Simulation summary

r2SCAN with HSE06 band edges run on InGaAs₂(110) with a NiSi overlayer (remark: this method failed a lab check: a barrier's change between two contacts on one III–V crystal; this method failed a lab check: a barrier's change between two nitrides or other such compounds on Si or Ge) finished: electron barrier height = -0.156 eV, hole barrier height = 0.674 eV
r2SCAN with hybrid band edges run on amorphous Ba0.8Sc0.2O1.1 on 4H-SiC (remark: a learned potential made the glass; this method failed a lab check: barrier for electrons) finished: CBO (Ba₀.₈Sc₀.₂O₁.₁ − 4H-SiC) = 0.181 eV